Pb4S5Sn [C2/m] / PET-MAD-S 1.6 (machine-learned potential) / bulk modulus B_0: 56 GPa
NaSr2AgCl6 [R3] / HSE06 / calculated electronic band gap: 5.06 eV
SbTe2Y3 [P-3m1] / PET-OMat-S (machine-learned potential) (remark: without LO-TO splitting) / highest Γ-point phonon frequency: 171 cm⁻¹
ZnTe [F-43m], +4.5% shear strain between [001] and [110] / LDA (VWN) / calculated direct band gap: 0.847 eV [measured: unstrained ZnTe (F-43m): band gap = 2.2 eV (approximate)]
Al4Cr [Im-3m] / HSE06 / Poisson's ratio (Hill): 0.202 / longitudinal sound velocity v_l (polycrystalline): 8.139 km/s / S-wave velocity of the polycrystalline material: 4.975 km/s / θ_D from elastic constants: 625.8 K
Au3Cu [Pm-3m], +1% (110) biaxial strain / r2SCAN / crystallographic density D_x: 16.73 g/cc / average nearest-neighbour interatomic distance: 2.799 Å / shortest bond length from Au to its first coordination sphere: 2.799 Å / longest Au–X distance (X = first-shell neighbor): 2.865 Å / out-of-plane strain normal to (110): -1.317 %
Nb3S5Te [Cm] / HSE06+D3(BJ) / E_form: -1.14 eV atom⁻¹
ordered Ba0.5Sr0.5PbO3 [Imm2] / LDA / calculated electronic band gap: 0.38 eV
BiNaSSe [R3m] / SCAN+rVV10 / m_e*: 0.21 m_e
AlC2SnY6 [Fm-3m] / PBEsol / bulk modulus B_0: 87 GPa
A15 Ta / r2SCAN / resistivity ρ at 300 K: 82.6 μΩ cm [measured: Ta (body-centered cubic, Im-3m): resistivity = 13.5 μΩ cm (293 K)]
AuCaSnZn2 [I4mm] / optB88-vdW / E_form: -0.45 eV atom⁻¹